CsI (Fm-3m), (110) surface, 16.7 Å film | DFT-PBEsol | calculated electronic band gap: 3.54 eV; vs experimental value: bulk CsI (Pm-3m): band gap 6.2 eV
In₄GaP₃As₂ (R3m), (112̄0)-oriented surface, 6.2 Å thick film | PBE+D3 | calculated electronic band gap: 0.50 eV
ordered Ga₀.₂Al₀.₈Sb (Imm2) | HSE06@PBE | calculated electronic band gap: 1.52 eV; vs experimental value: Ga0.2Al0.8Sb (alloy, F-43m): band gap 1.49 eV (300 K, cast ingot, p-type 8.6e17 to 2.8e18 cm-3, optical)
Ti₂CN (P4/mmm), (110)-oriented surface, 8.5 Å thick film | revPBE | calculated electronic band gap: 0.00 eV
ScInAlN₃ (P3m1) | DFT-PBE | calculated electronic band gap: 1.71 eV
Fe₃Ni₂ (R3̄m), (0001)-oriented surface, 12.3 Å thick film | DFT (LDA) | calculated electronic band gap: 0.00 eV
BiAsO₄ (I4₁/a), (001)-oriented surface, 5.9 Å thick film | DFT-PBE | calculated electronic band gap: 2.56 eV
C16 Al₂Cu, (101)-oriented surface, 3.8 Å thick film | DFT-PBE | calculated electronic band gap: 0.00 eV; vs experimental value: bulk Al2Cu (Al2Cu type, I4/mcm): band gap 0 eV (a metal, no gap)